DFT results

Sc$_3$In$_2$Ga$_3$BAl$_3$N$_{12}$ [P3] by PET-OMat-S (machine-learned potential) => ΔE$_f$ -0.88 eV per atom
ZrSnS$_4$ [Imma] by DFT-PBEsol (remark: doubtful: it includes the strain energy of another functional's geometry) => ΔE$_f$ -0.93 eV per atom
Mg6SeS2Te3 [P-62m] by PET-OMAD-S (machine-learned potential) => ΔE$_f$ -1.05 eV per atom
α-molybdenum disilicide by DFT-PBEsol => ΔE$_f$ -0.60 eV per atom; vs expt.: formation enthalpy = -131.4 kJ/mol (298 K)
AgInCuSn [Pmn2$_1$] by r²SCAN+rVV10 (remark: doubtful: it includes the strain energy of another functional's geometry) => ΔE$_f$ 0.12 eV per atom
ScInSi2O7 [C2] by DFT (r2SCAN) => ΔE$_f$ -2.98 eV per atom
NaLiTaNbO$_6$ [R3] by DFT-PBE => ΔE$_f$ -2.62 eV per atom
α-Si3N4 [P31c] by WC (remark: doubtful: it includes the strain energy of another functional's geometry) => ΔE$_f$ -1.22 eV per atom; vs expt.: formation enthalpy = -828.9 kJ/mol (α)
Zr$_2$AlP [Pmn2$_1$] by PET-MAD-S 1.6 (machine-learned potential) => ΔE$_f$ -1.00 eV per atom
Li3AuH4O4 [Cm], sheet, 1 layer by MACE-MPA-0+D3(BJ) (machine-learned potential) => ΔE$_f$ -1.29 eV per atom
NbWS4 [Cm] by r²SCAN+rVV10 (remark: doubtful: it includes the strain energy of another functional's geometry) => ΔE$_f$ -1.12 eV per atom
In4Te2SeS, sheet by DFT-PBEsol (remark: doubtful: it includes the strain energy of another functional's geometry) => ΔE$_f$ -0.36 eV per atom
Fe$_2$PtPd [Pmmm] by MACE-MPA-0 (machine-learned potential) => ΔE$_f$ -0.15 eV per atom
YInN$_2$ [P4/mmm] by DFT-PBE (remark: doubtful: it includes the strain energy of another functional's geometry) => ΔE$_f$ -0.66 eV per atom
ScInN2 [P3m1] by DFT (r2SCAN) (remark: doubtful: it includes the strain energy of another functional's geometry) => ΔE$_f$ -1.02 eV per atom
Si$_3$Ge$_3$N$_8$ [C2] by DFT-PBEsol (remark: doubtful: it includes the strain energy of another functional's geometry) => ΔE$_f$ -0.59 eV per atom